Simulation summary

## TaNb5Sn2 (P-4m2, tetragonal)
r2SCAN results
mean Bader basin volume (Ta): 18.3 Å³
mean Bader basin volume (Nb): 17.3 Å³
mean Bader basin volume (Sn): 22.1 Å³